Simulation summary

bare Ir(111), ordered monolayer of the phosphonic acid C8H19O3P (R-PO(OH)2 → RPO3* + H2, R = octyl) by r2SCAN+rVV10 on rev-vdW-DF2 geometries (remark: this kind of calculation missed its lab check) -> packing density with the lowest energy per molecule (out of 3.93, 4.49 and 5.24) 4.49 molecules/nm²
bare Au(111), ordered monolayer of the phosphonic acid C11H23O3P (R-PO(OH)2 → RPO3H* + ½ H2, R = undec-10-enyl) by rev-vdW-DF2 (remark: this kind of calculation missed its lab check; without the herringbone reconstruction) -> packing density with the lowest energy per molecule (out of 3.43, 3.92 and 4.58) 4.58 molecules/nm²
clean (100) facet of TiN, ordered monolayer of the carboxylic acid C12H24O3 (R-COOH → RCOO* + ½ H2, R = 11-hydroxyundecyl) by rev-vdW-DF2 (remark: this kind of calculation missed its lab check) -> packing density with the lowest energy per molecule (out of 3.2, 3.74 and 4.48) 4.48 molecules/nm²
bare tetragonal W$_{2}$N(001), of the β-Mo$_{2}$N type, ordered monolayer of the carboxylic acid C9H18O2 (R-COOH → RCOO* + ½ H2, R = octyl) by r2SCAN+rVV10 on rev-vdW-DF2 geometries (remark: this kind of calculation missed its lab check) -> packing density with the lowest energy per molecule (out of 3.64 and 5.46) 5.46 molecules/nm²
uncoated rutile-phase GeO$_{2}$(110), ordered monolayer of the thiol C8H18S (R-SH → RS* + H*, R = octyl, H* on a surface anion) by r2SCAN+rVV10 on rev-vdW-DF2 geometries (remark: this kind of calculation missed its lab check; sensitive to the slab's thickness; at one density or more, not every molecule is bonded to the surface; at one density or more, protons moved, so the layer isn't quite the equation's product) -> packing density with the lowest energy per molecule (out of 2.8, 3.74 and 4.2) 2.80 molecules/nm²
bare tetragonal SrTiO3(001), TiO2-ended, ordered monolayer of the carboxylic acid C9H18O2 (R-COOH → RCOO* + H*, R = octyl, H* on a surface anion) by optB88-vdW on rev-vdW-DF2 geometries (remark: this kind of calculation missed its lab check) -> packing density with the lowest energy per molecule (out of 3.3 and 4.95) 3.30 molecules/nm²
bare ZrN(100), ordered monolayer of the carboxylic acid C9H18O2 (R-COOH → RCOO* + ½ H2, R = octyl) by rev-vdW-DF2 (remark: this kind of calculation missed its lab check) -> packing density with the lowest energy per molecule (out of 3.18, 3.82 and 4.77) 4.77 molecules/nm²
clean (110) facet of RuAl, ordered monolayer of the carboxylic acid C13H23F3O2 (R-COOH → RCOO* + ½ H2, R = 12,12,12-trifluorododecyl) by rev-vdW-DF2 (remark: this kind of calculation missed its lab check; r2SCAN+rVV10's magnetism here may be an artefact) -> packing density with the lowest energy per molecule (out of 3.19 and 3.99) 3.99 molecules/nm²
clean Pt(111) single-crystal surface, ordered monolayer of the carboxylic acid C7HF5O2 (R-COOH → RCOO* + ½ H2, R = pentafluorophenyl) by optB88-vdW on rev-vdW-DF2 geometries (remark: this kind of calculation missed its lab check) -> packing density with the lowest energy per molecule (out of 3, 3.75 and 4.28) 4.28 molecules/nm²
clean (100) facet of MgO, ordered monolayer of the amine C8H19N (R-NH2 → RNH2*, R = octyl) by optB88-vdW on rev-vdW-DF2 geometries (remark: this kind of calculation missed its lab check) -> packing density with the lowest energy per molecule (out of 3.25, 3.79 and 4.55) 4.55 molecules/nm²
clean (110) facet of NiAl, ordered monolayer of the amine C6H7N (R-NH2 → RNH2*, R = phenyl) by rev-vdW-DF2 (remark: this kind of calculation missed its lab check) -> packing density with the lowest energy per molecule (out of 3.46 and 4.33) 3.46 molecules/nm²
bare (0001) surface of θ-TaN ending in an Ta layer, ordered monolayer of the phosphonic acid C18H39O3P (R-PO(OH)2 → RPO3H* + ½ H2, R = octadecyl) by BEEF-vdW on rev-vdW-DF2 geometries (remark: this kind of calculation missed its lab check; at one density or more, a head's P has sunk onto the metal, so it's no plain phosphonate; at one density or more, a packing that reacted further is lower, so the layer may not last; at one density or more, a proton has passed between the heads, so the equation gives their average form) -> packing density with the lowest energy per molecule (out of 3.36, 3.84 and 4.48) 3.84 molecules/nm²
hydroxylated α-Al$_{2}$O$_{3}$(1$\bar{1}$02) with 4.1 terminal and 4.1 bridging OH per nm², ordered monolayer of the aminosilane C22H49NSi (O-H* + R-SiMe2(NMe2) → O-SiMe2R* + HNMe2, R = octadecyl) by rev-vdW-DF2 (remark: this kind of calculation missed its lab check) -> packing density with the lowest energy per molecule (out of 2.05 and 2.74) 2.05 molecules/nm²
clean Ru(0001) single-crystal surface, ordered monolayer of the thiol C6HF5S (R-SH → RS* + ½ H2, R = pentafluorophenyl) by r2SCAN+rVV10 on rev-vdW-DF2 geometries (remark: this kind of calculation missed its lab check; at one density or more, a ring has leant over, and binds through its carbons) -> packing density with the lowest energy per molecule (out of 2.65, 3.17 and 3.97) 2.65 molecules/nm²
clean Ag(111) single-crystal surface, ordered monolayer of the phosphonic acid C4H11O3P (R-PO(OH)2 → RPO3* + H2, R = butyl) by BEEF-vdW on rev-vdW-DF2 geometries (remark: this kind of calculation missed its lab check) -> packing density with the lowest energy per molecule (out of 3.47, 3.97 and 4.63) 3.47 molecules/nm²
clean (10$\bar{1}$0) facet of GaN, ordered monolayer of the carboxylic acid C13H23F3O2 (R-COOH → RCOO* + H*, R = 12,12,12-trifluorododecyl, H* on a surface anion) by r2SCAN+rVV10 on rev-vdW-DF2 geometries (remark: this kind of calculation missed its lab check) -> packing density with the lowest energy per molecule (out of 2.43, 3.04 and 4.06) 3.04 molecules/nm²